Computed values

* La2CuTiS6 (Fm-3m): MACE-MPA-0 (machine-learned potential) (remark: without LO-TO splitting) maximum zone-center phonon frequency (no LO-TO splitting) 423 1/cm
* TiO2 (P6222): CHGNet 0.3.0 (machine-learned potential) (remark: without LO-TO splitting) maximum zone-center phonon frequency (no LO-TO splitting) 908 1/cm; vs experiment: TiO2 (rutile, P42/mnm): highest zone-centre phonon = 826 cm⁻¹ (B2g, highest Raman-active mode)
* Li2ScInO4 (I-4m2): GGA-PBEsol (remark: without LO-TO splitting) maximum zone-center phonon frequency (no LO-TO splitting) 575 1/cm
* Mg7S4Se3 (R3m): PET-MAD-S 1.6+D3(BJ) (machine-learned potential) (remark: without LO-TO splitting) maximum zone-center phonon frequency (no LO-TO splitting) 405 1/cm